Computed values

BEEF-vdW run on cubic Ba1 Mn1 O6 Sr1 Te1 (space group F-43m) (remark: not the ground state; doubtful: the cell and its end members may not have kept one structure) finished: enthalpy of mixing ΔH_mix from the Fm-3m end members Ba2MnTeO6 and Sr2MnTeO6 = 4.851 meV atom⁻¹